Computed values

Crystal & Method & Remark & Surface reaction energy ΔE, each adsorbate in its own cell [eV] \\
\hline
scission of surface-bound CH$_{3}$C into surface-bound CH$_{3}$ and a carbon adatom on Ru(10$\bar{1}$5) & optB88-vdW//rev-vdW-DF2 & not checked against measurements & -0.04 \\
elementary step CH$_{3}$CH$_{2}$CH$_{2}$CH* → CH$_{3}$CH$_{2}$CH$_{2}$C* + H* at the Ni/Si-terminated (111) surface of NiSi & RPBE//rev-vdW-DF2 & not checked against measurements & 0.10 \\